Calculated properties

| formula | case | method | remark | trap energy above the monoclinic HfO₂ valence band, +4/+2 transition [eV] |
|---|---|---|---|---|
| O-deficient site (V_O) with 2 H added, close to the monoclinic HfO₂(001)/a-SiO₂ interface | distance from interface 1 into the amorphous SiO₂: 2.0 Å | r2SCAN meta-GGA | one site in one model; the passivant doesn't stay bonded at the defect; the same calculation in HSE06 missed its lab check | 1.65 |